crystal & space group & method & result \\
\hline
Pd5CuZn3 & I4mm & r2SCAN & formation energy per atom -0.5 eV atom⁻¹ \\
RbSbF4 & Ama2 & r2SCAN & high-frequency dielectric constant ε∞ (r2SCAN) 2.36 \\
ScMgB4 & Pmma & isotropic Eliashberg theory in r²SCAN & Tc obtained from the isotropic Eliashberg equations with the r²SCAN functional 0.0 K \\
TiZn2In & P4/mmm & r2SCAN & cell volume per atom 16 Å3/atom \\